gas-phase ion-pair formation e⁻ + SiCpH3 → SiH3⁺ + Cp⁻ + e⁻ by ωB97M-V//ωB97X-D3(BJ) (remark: not checked against measurements) → thermochemical threshold energy at 0 K 9.20 eV
NiSi(010) (clean surface, Pnma indexing, b = shortest axis), C atom (in C4H10AlO; bonded to 3 H and C; one of 2 alike) of reacted AlMe2(OiPr) (split into C4H10AlO (on Ni and Si) and CH3 (on Si)), 0.44 nm⁻² coverage by r2SCAN on r2SCAN+rVV10 geometries (remark: the thin slab distorts; the surface is metastable, as it has a lower form; other products may be lower) → Bader charge of C (ground state) -0.02 e, Bader charge of C (with the core hole, counting its charge) -1.12 e, adsorbate's gain of Bader electrons with the core hole (which overstates the charge transfer) 0.34, range of the initial-state C 1s shifts over the like atoms (highest less lowest) 0.28 eV
oxidative attack of aqueous HO2⁻ on the Ge–H bond of Ge(OH)3-H, stepwise oxidation mechanism, 3 additional explicit waters, etchant concentration 1 mol/L by DLPNO-CCSD(T)/CBS//B3LYP-D4 plus ωB97M-V/SMD solvation (remark: this method missed its lab check; the change with temperature is unreliable; ωB97M-V's barriers for Ge and SiGe are far above those from measured etch rates) → log10 of the Eyring rate per bond in s⁻¹ (80 °C, 1 mol/L of etchant) -1.8
reaction CH3CCH3(a) → CH3CCH2(a) + H(a) on Al-terminated γ-TiAl(110) by RPBE//rev-vdW-DF2 → activation barrier from the adsorbed reactant 1.29 eV
isolated neutral Mn–Pt atom pair, lowest state found, E_int/Vnn, with Vnn the nuclear repulsion energy by scalar-relativistic r2SCAN (remark: not checked against measurements) → screening function (0.3 Å apart) 0.114, screening function (0.35 Å apart) 0.0885, screening function (0.4 Å apart) 0.0686, screening function (0.45 Å apart) 0.0540, screening function (0.5 Å apart) 0.0432, screening function (0.6 Å apart) 0.0282
step Al(CH3)(ad) + H(ad) → CH4(ad) + Al(ad) on the Mo (111) facet by r2SCAN+rVV10//rev-vdW-DF2 (remark: the same calculation in rev-vdW-DF2 missed its lab check) → activation barrier from the separately adsorbed reactants 0.94 eV
Br in place of one Si atom 2.7 Å below the Si-terminated hexagonal MoSi2(10-11) surface by r2SCAN+rVV10 on rescaled rev-vdW-DF2 geometries (remark: the same calculation in rev-vdW-DF2 missed its lab check on pure metals; metastable, as a structure with a displaced host atom lies lower) → substitution energy (Br taken from gaseous HBr minus ½ H2, Si returned to solid Si) 3.91 eV, segregation energy (from the like site 4.5 Å deep, negative if this site is favored) -0.66 eV
sphalerite (ZnS), H_{i}–H_{i} pair, lowest formation energy configuration for each q by DD-r2SCAN (remark: not checked against measurements) → lowest principal value of the elastic dipole (positive if it expands the crystal) (charge 0) 3.0 eV, middle principal value of the elastic dipole (positive if it expands the crystal) (charge 0) 3.6 eV, highest principal value of the elastic dipole (positive if it expands the crystal) (charge 0) 3.6 eV
gas-phase reaction Al(CH3CH(CH3)O)I2 → Al(CH3)I2 + CH3CHO by transition-state theory on r2SCAN-D4//PBE0-D3(BJ) with Lindemann falloff (remark: the same calculation in ωB97M-V missed its lab check on main-group rates; the saddle lies below the separated products) → log10 of the rate constant in s⁻¹ (300 °C, in 100 Pa of N2) 1.3
SiH3F* → SiH3* + F* on Ir(111) by rev-vdW-DF2 (remark: this method missed its lab check; it probably has a faster way to split; only an estimate, as no saddle converged; a reactant or product has no intact minimum) → energy of the transition state relative to the gas-phase reactant -0.04 eV
InGaZnO4 in the amorphous phase, O atom (bonded to 2 In, 1 Ga and 1 Zn; 3.55 Å from the defect) at interstitial H (charge -1; as H on metal; nearest metals Ga at 1.6 Å, Zn at 1.8 Å, Ga at 2.9 Å, In at 3.0 Å and Ga at 3.2 Å) by r²SCAN (remark: not checked against measurements; a learned potential made the glass; usually not the lowest form at this charge; without the cell's charged background, about 0.2 eV higher per unit of positive charge; with the core hole its sign may differ) → initial-state O 1s binding-energy shift (relative to its element's mean in the defect-free film) -0.12 eV, initial-state O 1s binding-energy shift (relative to the same atom without the defect) -0.27 eV
amorphous In-Ga-Zn oxide (In:Ga:Zn = 2:1:1), In atom (bonded to 5 O; 3.68 Å from the defect) at interstitial H (charge -1; as a hydroxyl; nearest metals Ga at 2.4 Å, Zn at 2.5 Å, In at 2.6 Å, Zn at 2.7 Å and Ga at 3.1 Å) by r²SCAN (remark: not checked against measurements; a learned potential made the glass; metals trap two of the electrons, and in HSE06 such forms are almost never as stable as charge +1; includes a lasting rearrangement of the glass; without the cell's charged background, about 0.2 eV higher per unit of positive charge; with the core hole its sign may differ) → initial-state In 1s binding-energy shift (relative to its element's mean in the defect-free film) -0.23 eV, initial-state In 1s binding-energy shift (relative to the same atom without the defect) -0.05 eV
gas-phase reaction AuMe(py) → AuMe + pyridine, py: pyridine by CCSD(T)//PBE0-D3(BJ) → bond dissociation enthalpy at 298 K 131.9 kJ/mol
Y4Co3Ga16 in P4/mmm, no. 123, relaxed using the r2SCAN functional by r²SCAN → product ρλ of resistivity and mean free path (constant mean free path, along a) 30.4 ×10⁻¹⁶ Ω m², product ρλ of resistivity and mean free path (constant mean free path, along c) 103 ×10⁻¹⁶ Ω m², product ρλ of resistivity and mean free path (constant mean free path, from the conductivity's mean over directions) 39.8 ×10⁻¹⁶ Ω m²
(Sc,Nb)-codoped ZrO2 in the non-polar Pbcn phase, with Sc on 12.5% and Nb on 12.5% of cation sites, zero pressure, one Zr24Sc4Nb4O64 SQS by PBEsol (remark: not checked against measurements) → energy relative to the polar Pca21 phase 71.5 meV per formula unit
quartz (SiO2) in P3221, no. 154, Al_{Si}–Al_{Si} pair, charge -1, spin 1/2, about C1 symmetry, nucleus: O with 1 Si at 1.58 Å and 1 Al at 1.70 Å, 2.73 Å from the atom with the most spin by HSE06 → net p spin on the atom (in its PAW sphere) 0.042 electrons